Crystal  Space group  Method  Remark  Result
TaNb5  F-43m  LDA (VWN)  doubtful: it includes the strain energy of another functional's geometry  ΔE_mix vs. Fd-3m Nb and Fd-3m Ta -14.10 meV atom⁻¹
IrAl3  P63/mmc  r2SCAN+rVV10  -  mean density of states in a window of roughly ±0.4 eV centred on EF 0.193 states/eV per atom